When the (010) monoclinic Ba2O6ReSr surface (C2/m, No. 12) (11.9 Å film) is calculated with HSE03, the calculated band gap Eg is 0.00 eV. We ran HISS on the (010) orthorhombic CdMg2S2Se surface (Cmc2_1, No. 36) (10.7 Å film) and found that its calculated band gap Eg is 3.81 eV. We ran hybrid DFT (HSE06) on the (010) monoclinic BaCrO4Sr surface (P2_1/m, No. 11) (14.4 Å film) and found that its calculated band gap Eg is 2.94 eV. We ran hybrid DFT (HSE06) on a 2D slab of triclinic As2F12Mn (P-1, No. 2) (1 layer) and found that its calculated band gap Eg is 5.29 eV. When tetragonal Li2Rb2STe (P4mm, No. 99) is calculated with hybrid DFT (HSE06), the calculated band gap Eg is 3.30 eV. When the (010) surface plane of monoclinic CaAl2O4 (calcium monoaluminate) (P2_1/m, No. 11) (3.8 Å film) is calculated with HSEsol, the calculated band gap Eg is 5.15 eV. We ran hybrid DFT (HSE06) on Ba2Bi2S5 (C2/m) and found that its calculated band gap Eg is 2.03 eV. We ran hybrid DFT (HSE06) on Cu2ZrSTe2 (C2/m) and found that its calculated band gap Eg is 0.92 eV. When the (110) surface of Sc3BC3 (P4/mmm) (4.7 Å film) is calculated with DFT (r2SCAN) (remark: doubtful: the gap is so narrow that the bands may be crossed or inverted), the calculated band gap Eg is 0.11 eV. We ran hybrid DFT (HSE06) on orthorhombic K2SSr2Te2 (Immm, No. 71) and found that its calculated band gap Eg is 2.65 eV. We ran hybrid DFT (HSE06) on the (010) surface plane of imiterite (Ag2HgS2) (P2_1/c, No. 14) (11.8 Å film) and found that its calculated band gap Eg is 1.66 eV. We ran HISS on the (010) monoclinic Al2Ga3N2P3 surface (Cm, No. 8) (3.6 Å film) and found that its calculated band gap Eg is 3.59 eV.